DFT results

At the r2SCAN-D4//ωB97X-D3(BJ) level, neutral loss of OH on electron ionization of gaseous S(OH)$_2$ (products: S(OH)⁺ + OH + 2 e⁻) (remark: not checked against measurements) shows a thermodynamic energy threshold E$_{thr}$ at 0 K of 12.35 eV.
At the rev-vdW-DF2//r2SCAN+rVV10 level, the reaction SiH2Cl2(g) → SiH2Cl* + Cl* (dissociative adsorption; the two halves go to the two atoms of one dimer) at whichever two nearby dimer atoms give the lowest path (bare Si and bare Si) on clean Ge(001)-(2×1) capped with a single atomic layer of Si (2.56 nm² slab cell) (remark: not checked against measurements) shows an adsorption energy before reaction (negative if bound) of -0.36 eV, a reaction energy with the separated reactants as the zero of energy, to the product of -2.07 eV and an energy of reaction from isolated reactants to product, at the best site identified of -2.13 eV.
At the transition-state theory with Eckart tunneling on r2SCAN-D4//ωB97X-D3(BJ) level, the addition reaction RuO$_4$ + H$_2$O → RuO$_3$(OH)$_2$ in the gas phase (remark: not checked against measurements; may be far slower at low pressure) shows a base-10 logarithm of the limiting high-pressure rate constant k$_∞$ in cm³ molecule⁻¹ s⁻¹ at 100 °C of -28.0, a base-10 logarithm of the limiting high-pressure rate constant k$_∞$ in cm³ molecule⁻¹ s⁻¹ at 200 °C of -24.8, a base-10 logarithm of the limiting high-pressure rate constant k$_∞$ in cm³ molecule⁻¹ s⁻¹ at 300 °C of -22.7 and a base-10 logarithm of the limiting high-pressure rate constant k$_∞$ in cm³ molecule⁻¹ s⁻¹ at 400 °C of -21.1.
At the PBEsol on HSE06 geometries level, the hydrogen–fluorine complex (H$_{i}$–F$_{O}$) in monoclinic HfO$_2$ (charge +1, spin 1/2, on the O site with 3 Hf at a mean 2.08 Å, about C1 symmetry, nucleus: Hf with 7 O at 2.05 to 2.24 Å, 3.34 Å from the atom with the most spin) (remark: hardly checked against measurements for such a metal; this charge is never the stable one; the orbital term is left out, and may be large; the isotropic part lacks core polarization) shows an isotropic hyperfine coupling constant of ¹⁷⁷Hf of 16.7 MHz and a ¹⁷⁷Hf dipolar HFC A$_{dip}$ (A∥ = A$_{iso}$ + 2A_dip) of -1.04 MHz.